Computed values

Au7Al5 (C2/m) by LDA → D(E) averaged from about 0.4 eV below to about 0.4 eV above EF 0.276 states/eV per atom
MoIr (Pmma) by r2SCAN → D(E) averaged from about 0.4 eV below to about 0.4 eV above EF 0.621 states/eV per atom
ScIrBi (F-43m) by WC → D(E) averaged from about 0.4 eV below to about 0.4 eV above EF 0.813 states/eV per atom
La2Zn3Ag5 (C2) by PBEsol → D(E) averaged from about 0.4 eV below to about 0.4 eV above EF 0.633 states/eV per atom